{"compound": "CuNi₂PtO₅", "space_group": "P2/m", "method": "r²SCAN+U", "largest atomic moment [μB]": 1.68, "magnetisation [T]": 0.00, "lead of parallel spins over the best other order [meV per magnetic atom]": -37}
{"compound": "Fe₃AlO₆", "space_group": "R3", "method": "r2SCAN", "largest atomic moment [μB]": 3.80, "magnetisation [T]": 0.60, "lead of parallel spins over the best other order [meV per magnetic atom]": -262}
{"compound": "MgV2Se4", "space_group": "C2/c", "method": "r²SCAN+rVV10", "largest atomic moment [μB]": 1.85, "magnetisation [T]": 0.32, "size of the spin polarisation at Fermi level [%]": 100, "lead of parallel spins over the best other order [meV per magnetic atom]": 7}
{"compound": "SnMo₂O₅", "space_group": "C2/c", "method": "r²SCAN+rVV10", "largest atomic moment [μB]": 1.04, "magnetisation [T]": 0.00, "lead of parallel spins over the best other order [meV per magnetic atom]": -120}
{"compound": "Cs₂Ti₂NbTe₅", "space_group": "P6̄m2", "method": "r2SCAN", "remark": "the magnetic order is undecided", "largest atomic moment [μB]": 1.18, "magnetisation [T]": 0.00, "size of the spin polarisation at Fermi level [%]": 0.00, "lead of parallel spins over the best other order [meV per magnetic atom]": -2}
{"compound": "Gd₃In₅O₁₂", "space_group": "Ia3̄d", "method": "r2SCAN", "remark": "the magnetic order is undecided", "largest atomic moment [μB]": 6.91, "magnetisation [T]": 0.87, "lead of parallel spins over the best other order [meV per magnetic atom]": 0.0}
{"compound": "Nb₂V₆BeB₄", "space_group": "I4/mcm", "method": "r2SCAN", "largest atomic moment [μB]": 0.43, "magnetisation [T]": 0.00, "size of the spin polarisation at Fermi level [%]": 0.00, "lead of parallel spins over the best other order [meV per magnetic atom]": -7.5}
{"compound": "Zr₅FeAu₂", "space_group": "R3̄m", "method": "r2SCAN", "largest atomic moment [μB]": 2.11, "magnetisation [T]": 0.12, "size of the spin polarisation at Fermi level [%]": 17, "lead of parallel spins over the best other order [meV per magnetic atom]": 11}
{"compound": "Co₃Al", "space_group": "P4/mmm", "method": "r2SCAN", "largest atomic moment [μB]": 2.13, "magnetisation [T]": 1.24, "size of the spin polarisation at Fermi level [%]": 34, "lead of parallel spins over the best other order [meV per magnetic atom]": 111}
{"compound": "V₉GaSn₂", "space_group": "P3̄c1", "method": "r2SCAN", "largest atomic moment [μB]": 1.41, "magnetisation [T]": 0.00, "size of the spin polarisation at Fermi level [%]": 0.00, "lead of parallel spins over the best other order [meV per magnetic atom]": -41}
{"compound": "Ti₃CrC₄", "space_group": "Pm3̄m", "method": "r2SCAN", "largest atomic moment [μB]": 1.80, "magnetisation [T]": 0.00, "size of the spin polarisation at Fermi level [%]": 0.00, "lead of parallel spins over the best other order [meV per magnetic atom]": -182}
{"compound": "TaWO₅", "space_group": "C2/c", "method": "r²SCAN+U", "largest atomic moment [μB]": 0.41, "magnetisation [T]": 0.00, "lead of parallel spins over the best other order [meV per magnetic atom]": -6}